Calculated properties

Calculations on a Mo atom (bonded to 8 C, and to 4 Co of the surface) of intact adsorbed Mo(C6H6)2 on bare Co(0001) (coverage 1.19 per nm²) with PBEsol ΔSCF on r2SCAN+rVV10 geometries (remark: not checked against measurements; partly dissociated, with a bond stretched by over 18%; about the mean of a spin-split line; less sure for a transition metal in a compound) yield a XPS chemical shift of Mo 3d5/2 vs. Mo bonded to 12 C in Mo(C₆H₆)₂(g) (adsorbate-free surface work function added) of 0.33 eV. With PBEsol ΔSCF on r2SCAN+rVV10 geometries, we obtain for a Mo atom (bonded to 5 Cl, and to Al of the surface) of intact adsorbed MoCl5 on pristine aluminum (111) substrate (coverage 0.91 per nm²) (remark: not checked against measurements; may be in another magnetic state; less sure for a transition metal in a compound) a Mo 3d5/2 core-level shift vs. Mo bonded to 6 C in gaseous molybdenum hexacarbonyl (adsorbate-free surface work function added) of -2.95 eV. With PBEsol ΔSCF on r2SCAN+rVV10 geometries, we obtain for a Mo atom (in Cl2MoO2; bonded to 2 O and 2 Cl, and to 2 F of the surface) of reacted MoO2Cl2 (turned into Cl2FMoO2 (with F from the slab, on F and Sn)) on fluorinated (110) surface of rutile SnO₂ with 4.7 terminal and 4.7 bridging F atoms per nm² (coverage 0.78 per nm²) (remark: not checked against measurements; other products may be lower; less sure for a transition metal in a compound) a ΔBE(Mo 3d5/2) vs. Mo bonded to 2 O and 2 Cl in MoO₂Cl₂(g) of -0.29 eV. With PBEsol ΔSCF on r2SCAN+rVV10 geometries, we obtain for a Mo atom (in MoO2; bonded to 2 O, and to 3 O of the surface) of the adsorbed product of the step O-H* + O-MoO2Cl* → (O)2MoO2* + HCl (earlier: MoO2Cl2 binds at O-H and loses Cl as HCl) on hydroxylated monoclinic HfO2(001), with 7.6 bridging OH per nm² (coverage 0.95 per nm²) (remark: not checked against measurements; the product may have lower forms; less sure, as electrons probably drifted into a level that the hole pulls down; less sure for a transition metal in a compound) a ΔBE(Mo 3d5/2) vs. Mo bonded to 2 O and 2 Cl in MoO₂Cl₂(g) of -2.20 eV.